Simulation summary

| compound | space group | functional | theoretical least direct gap [eV] |
|---|---|---|---|
| thallium tantalum tungsten selenide TlTaW₂Se₆ | P6̄2m, No. 189 | hybrid DFT (HSE06) | 1.53 |